{"compound": "Mg5SSeTe3", "space_group": "R3m", "system": "-1.6% uniaxial strain along [0001]", "method": "r²SCAN", "remark": "without LO-TO splitting", "top zone-centre optical mode [cm-1]": 376}
{"compound": "CsNa2YCl6", "space_group": "R3", "method": "LDA", "formation energy from the elements [eV per atom]": -2.25}
{"compound": "MoAu₅", "space_group": "Cmmm, no. 65", "method": "HSEsol", "remark": "not the ground state", "density of states within about 0.2 eV of the Fermi energy [states/eV per atom]": 0.332, "spin polarization near the Fermi level [%]": -5.15, "maximum local spin moment [μB]": 2.796}
{"compound": "Ti4ZnC2P", "space_group": "P-6m2", "method": "MACE-MPA-0 (machine-learned potential)", "lowest optical-branch frequency at the BZ center (negative for an imaginary mode) [cm-1]": 91.23}
{"compound": "WPt3Zn2", "space_group": "P4/mmm", "method": "rev-vdW-DF2", "formation energy from the elements [eV per atom]": -0.45}
{"compound": "MoZr₃Nb₂N₆", "space_group": "P-6m2, no. 187", "method": "PET-MAD-S 1.6 (machine-learned potential)", "formation energy from the elements [eV per atom]": -1.46}
{"compound": "Ta₃V₂", "space_group": "I4/mmm, no. 139", "method": "r²SCAN", "average volume per atom [A^3/atom]": 16.2}
{"compound": "SbB₃O₆", "space_group": "C2, no. 5", "method": "mTASK", "electron effective mass m* [m_e]": 0.96}
{"compound": "Pd2InAl", "space_group": "Fm-3m", "method": "BEEF-vdW", "density of states within about 0.2 eV of the Fermi energy [states/eV per atom]": 0.319, "mean Fermi velocity ⟨vF⟩ [10⁵ m/s]": 10.75, "direction-averaged Drude plasma frequency [eV]": 8.016, "direction-averaged ρλ [10⁻¹⁶ Ω m²]": 8.563}
{"compound": "ordered LaGa₀.₅Al₀.₅", "space_group": "R3m, no. 160", "method": "r²SCAN+D3(BJ)", "average volume per atom [A^3/atom]": 25.6}
{"compound": "WMoGeSi₃", "space_group": "P4/mmm, no. 123", "method": "PBEsol", "density of states within about 0.4 eV of the Fermi energy [states/eV per atom]": 0.140, "GH [GPa]": 181.6, "Young's modulus E in the Hill approximation [GPa]": 425.0, "elastic constant C11 [GPa]": 405.6, "elastic constant C12 [GPa]": 125.1, "elastic constant C13 [GPa]": 96.80}
{"compound": "Sc₂MnAgC", "space_group": "P4/mmm, no. 123", "system": "+0.5% uniaxial strain along [001]", "method": "r²SCAN", "average volume per atom [A^3/atom]": 16.3}
{"compound": "Ca₂Pb₃O₈", "space_group": "C2/m, no. 12", "system": "at 5 GPa", "method": "PBEsol", "lowest optical-branch frequency at the BZ center (negative for an imaginary mode) [cm-1]": 69.51, "average electronic part of the relative permittivity": 4.618, "orientationally averaged refractive index in the long-wavelength limit": 2.149}
{"compound": "Ge₄S₂SeTe", "space_group": "I-4m2, no. 119", "system": "at 1.5 GPa", "method": "r²SCAN", "average volume per atom [A^3/atom]": 21.7}
{"compound": "ordered AlP₀.₈Sb₀.₂", "space_group": "Imm2, no. 44", "method": "GFN1-xTB (tight binding)", "GH [GPa]": 34.08, "Young's modulus E in the Hill approximation [GPa]": 88.18, "Poisson's ratio from the Hill-averaged bulk and shear moduli": 0.294, "Vickers hardness predicted by an empirical model [GPa]": 5.146, "polycrystalline longitudinal sound velocity [km s⁻¹]": 6.366, "aggregate shear-wave velocity VS [km s⁻¹]": 3.441}
{"compound": "HfZrTiMnAl₃", "space_group": "P3m1, no. 156", "method": "SCAN", "remark": "doubtful", "magnetic moment [μB/atom]": 0.30}